crystal, symmetry, system, method, remark, result
tetragonal CLaRu2Zn2, P4/mmm, "neutral Ru vacancy, 24-atom cell, from the pure elements", PET-MAD-S 1.6 (machine-learned potential), -, E_f 2.17 eV
FeCo2Pt5Ni2, P4/mmm, "Cu substituting for Co, 10% Cu", r2SCAN+rVV10, -, electronic density of states near the Fermi level (within about 0.4 eV) 0.837 states/eV per atom; degree of spin polarisation around EF -59.28 %; total spin moment ms of the cell 53.11 μB; largest atomic spin magnetic moment 3.285 μB
tetragonal Ba2MnO2S4U, I4/mmm, -, HSE06 hybrid DFT, -, net magnetization 0.50 μB/atom
monoclinic Co3RhRu, Cm, -, r2SCAN meta-GGA, -, formation enthalpy 0.10 eV per atom
SrAuBiSe3, P21/m, -, r2SCAN meta-GGA, -, shortest interatomic contact 2.593 angstrom
MnPdS2, R-3m, -, N12, -, net magnetization 0.66 μB/atom
stannite Cu2HgSiTe4, -, "Si-site C, 1 in 4", vdW-DF3-opt2, doubtful: it includes the strain energy of another functional's geometry, energy of substitution 3.26 eV
orthorhombic Pd6Pt2V(100) surface, Fmmm, 7.7 Å film, r2SCAN+SOC, -, electronic density of states near the Fermi level (within about 0.2 eV) 1.011 states/eV per atom